First-principles data

crystal, system, method, isotropic ¹³C hyperfine coupling a [MHz], axial ¹³C hyperfine coupling b (A∥ = a + 2b) [MHz], net spin on the atom (in its Voronoi cell) [electrons]
4H-SiC, "substitutional S impurity at the Si site (SSi), 4H polytype, charge -1, spin 1/2, on the quasi-cubic site of Si, about Cs symmetry, nucleus: C with 3 Si at 1.86 to 1.88 Å and 1 S at 1.92 Å, with the most spin, mean of 2 alike", PBEsol on HSE06 geometries, 95.6, 13.7, 0.163